DFT results

When [CrO<sub>3</sub>(OH)]⁻(aq) (tetrahedrally coordinated, S = 0 state) is calculated with ωB97M-V/SMD//B3LYP-D4 with no outer waters, the smallest Cr–O(oxo) WBI is 1.55, the largest Cr=O Wiberg bond index is 1.57 and the bond order between chromium and coordinated OH⁻ from Wiberg analysis is 0.69.
When aqueous [CrO2(OH)2] (tetrahedral, singlet) is calculated with ωB97M-V/SMD//B3LYP-D4 with no outer waters, the smallest Cr–O(oxo) WBI is 1.78, the largest Cr=O Wiberg bond index is 1.80 and the bond order between chromium and coordinated OH⁻ from Wiberg analysis is 0.86.